Simulation summary

[DFT (r2SCAN)] A-site-ordered perovskite HoCu3Mn4O12: Curie temperature excluding 4f moments = 303 K, magnetic ordering temperature in the mean-field approximation with 4f moments omitted = 344 K, Curie–Weiss temperature excluding 4f moments = 344 K, magnon bandwidth = 89 meV, magnon stiffness constant D = 339 meV Å², exchange stiffness = 7.1 pJ/m
[DFT (r2SCAN)] Nd2Co2Al [Immm]: Curie temperature excluding 4f moments = 345 K
[DFT (r2SCAN)] PrFe4As12 [Im-3]: Curie temperature excluding 4f moments = 44 K, magnetic ordering temperature in the mean-field approximation with 4f moments omitted = 48 K, Curie–Weiss temperature excluding 4f moments = 48 K, magnon bandwidth = 159 meV